First-principles data

Q: What does transition-state theory on HSE06-D3(BJ)//r2SCAN+rVV10 with a ωB97M-V cluster correction give for the reaction SnH4(g) → SnH3* + H* (dissociative adsorption) at two bonded surface atoms (bare Si and bare Si) on otherwise H-covered Si(110) (1.25 nm² cell) (remark: r2SCAN+rVV10 missed its lab check on barriers)?
A: The log10 of the reaction rate per free site in s⁻¹ from the gas at 1 Torr and 600 °C is 4.5, the log10 of the reaction rate per free site in s⁻¹ from the gas at 1 Torr and 800 °C is 4.2, the log10 of the reaction rate per free site in s⁻¹ from the gas at 1 Torr and 1000 °C is 3.9, the log10 of the surface reaction rate constant in s⁻¹, starting from the adsorbed state, at 400 °C is 11.1, the log10 of the surface reaction rate constant in s⁻¹, starting from the adsorbed state, at 600 °C is 11.3 and the log10 of the surface reaction rate constant in s⁻¹, starting from the adsorbed state, at 800 °C is 11.5.